Calculated properties

- Rh2AuS4 (P2/m): r2SCAN+rVV10 modulus of rigidity 16 GPa, elastic modulus 45 GPa
- Sn7Pt4Mg (I-42m): GGA-PBEsol modulus of rigidity 35 GPa, elastic modulus 94 GPa
- SrCa2Al2N4 (C2): r²SCAN modulus of rigidity 68 GPa, elastic modulus 171 GPa
- SrSi4O9 (P321): r²SCAN modulus of rigidity 71 GPa, elastic modulus 179 GPa
- MoNi2O6 (Pbcn): r2SCAN+U modulus of rigidity 97 GPa, elastic modulus 250 GPa
- NiP3 (Im-3): r²SCAN modulus of rigidity 85 GPa, elastic modulus 208 GPa
- LiReO4 (P-1): r²SCAN modulus of rigidity 17 GPa, elastic modulus 44 GPa
- Co3NbHf2 (R-3m): r²SCAN modulus of rigidity 60 GPa, elastic modulus 158 GPa
- L12 SnPt3 (Pm-3m): GGA-PBEsol modulus of rigidity 67 GPa, elastic modulus 184 GPa
- Hg3AgPd4 (P4/mmm): r²SCAN modulus of rigidity 39 GPa, elastic modulus 107 GPa
- Ba5Sb2O2 (Amm2): r²SCAN modulus of rigidity 18 GPa, elastic modulus 46 GPa
- Mg2HfGe5Se12 (P312): r²SCAN modulus of rigidity 14 GPa, elastic modulus 36 GPa
- InAgTlLiSe4 (I-4): r2SCAN+rVV10 modulus of rigidity 13 GPa, elastic modulus 34 GPa
- Ga7AuGd8O24 (P-1): r²SCAN modulus of rigidity 76 GPa, elastic modulus 199 GPa
- Hf26N35 (C2/m): r²SCAN modulus of rigidity 123 GPa, elastic modulus 308 GPa
- ilmenite-type ZnSiO3 (R-3): r²SCAN modulus of rigidity 77 GPa, elastic modulus 206 GPa
- Ni7MgSi4O16 (R-3m): r2SCAN+U modulus of rigidity 112 GPa, elastic modulus 288 GPa
- AlNaTe2 (Fdd2): r2SCAN+rVV10 modulus of rigidity 11 GPa, elastic modulus 29 GPa
- Zn2EuBa2 (Cmcm): r²SCAN modulus of rigidity 10 GPa, elastic modulus 24 GPa
- TiAg2Al5 (I4/mmm): r²SCAN modulus of rigidity 61 GPa, elastic modulus 152 GPa
- SnIrSb (F-43m): r²SCAN modulus of rigidity 17 GPa, elastic modulus 49 GPa
- NiAs-type PtBi (P63/mmc): r²SCAN modulus of rigidity 32 GPa, elastic modulus 88 GPa
- CoFe5TiSc2 (P-3m1): r²SCAN modulus of rigidity 78 GPa, elastic modulus 195 GPa
- ordered Ta5Te2.5Se6.5 (Cm): r2SCAN+rVV10 modulus of rigidity 45 GPa, elastic modulus 110 GPa